{"formula": "orthorhombic zirconium tin oxide ZrSnO4", "sg": "Cmmm, #65", "case": "-2% biaxial strain parallel to (010)", "xc": "HSE", "calculated bandgap energy [eV]": 4.2}
{"formula": "trigonal copper indium gallium oxide Cu4In3GaO8", "sg": "P-3m1, #164", "case": "+1.5% biaxial strain parallel to (0001)", "xc": "revPBE", "calculated bandgap energy [eV]": 0.3}
{"formula": "trigonal titanium tin sulfide TiSnS4", "sg": "P3m1, #156", "case": "under an applied pressure of 1 GPa", "xc": "PBE+rVV10L", "calculated bandgap energy [eV]": 0.2}
{"formula": "orthorhombic disilicon dinitride oxide", "sg": "Cmc2_1, #36", "case": "-2% axial strain in the [100] direction", "xc": "HSE06@PBE", "calculated bandgap energy [eV]": 6.5}